Computed values

Crystal; Space group; System; Method; Remark; Core-level Hf 4f binding-energy shift (relative to the perfect crystal) [eV]; Initial-state part of the Hf 4f shift (relative to the perfect crystal) [eV]; Final-state (screening) part of the Hf 4f shift (relative to the perfect crystal) [eV]
monoclinic hafnia; P2_1/c; Br substitutional on O (Br_O), charge +3, on the O site with 3 Hf at 2.04 to 2.14 Å, atom: Hf with 6 O at 1.99 to 2.30 Å and 1 Br at 2.55 Å, 2.4 Å from the defect; r²SCAN ΔSCF; "such values missed their lab check, which had only other elements; the frozen core may make Hf's shifts 10 to 20% too large"; 0.80; 0.89; -0.09